First-principles data

3C-carborundum, tin substituting for carbon, neutral point defects, number density 1·10²⁰ cm⁻³
functional: r²SCAN + T-matrix and Boltzmann transport
remark: this method missed its lab check
average defect scattering rate of 2 THz phonons from mass contrast alone: 1.2 ns⁻¹
average defect scattering rate of 3 THz phonons from mass contrast alone: 10 ns⁻¹
average defect scattering rate of 4 THz phonons from mass contrast alone: 79 ns⁻¹
average defect scattering rate of 6 THz phonons from mass contrast alone: 300 ns⁻¹
average defect scattering rate of 8 THz phonons from mass contrast alone: 83 ns⁻¹
average defect scattering rate of 12 THz phonons from mass contrast alone: 73 ns⁻¹